How well do first-principles methods describe C15 SrPt2?

### Superconducting temperature
| source | value | notes |
|---|---|---|
| anisotropic Eliashberg theory in PBEsol | 1 K | calculated |
| DFT-r2SCAN | 1.2 K | calculated |
| PBEsol + spin-orbit coupling, by McMillan's formula | 0.55 K | calculated |
| r²SCAN, by McMillan's formula | 1.3 K | calculated |
| isotropic Eliashberg theory in PBEsol | 0.9 K | calculated |
| PBEsol + spin-orbit coupling, by Allen and Dynes formula | 0.56 K | calculated |
| PBEsol + spin-orbit coupling | 0.5 K | calculated |
| r²SCAN, by Allen and Dynes formula | 1.3 K | calculated |
| expt. | 0.7 K | C15 |

### Lattice constant a
| source | value | notes |
|---|---|---|
| DFT-PBEsol | 7.754 Å | calculated |
| DFT-r2SCAN | 7.828 Å | calculated |
| DFT-PBE | 7.88 Å | calculated |
| expt. | 7.761 Å | MgCu2 type |

### Band gap
| source | value | notes |
|---|---|---|
| HSE12s | 0.00 eV | calculated |
| DFT-PBE | 0.00 eV | calculated |
| DFT-PBEsol | 0.00 eV | calculated |
| vdW-DF2 | 0.00 eV | calculated |
| LDA (VWN) | 0.00 eV | calculated |
| optPBE-vdW | 0.00 eV | calculated |
| DFT-HSE06 | 0.00 eV | calculated |
| DFT-r2SCAN | 0.00 eV | calculated |
| LAK | 0.00 eV | calculated |
| AM05 | 0.00 eV | calculated |
| PW91+SOC | 0.00 eV | calculated |
| DFT (LDA) | 0.00 eV | calculated |
| WC | 0.00 eV | calculated |
| r²SCAN+rVV10 | 0.00 eV | calculated |
| expt. | 0 eV | C15, a metal, no gap |

### Density
| source | value | notes |
|---|---|---|
| DFT-r2SCAN | 13.27 g/cm³ | calculated |
| r²SCAN+rVV10 | 13.46 g/cm³ | calculated |
| DFT-PBEsol | 13.6 g/cm³ | calculated |
| DFT-PBE | 12.97 g/cm³ | calculated |
| expt. | 13.65 g/cm³ | Cu2Mg type (C15) |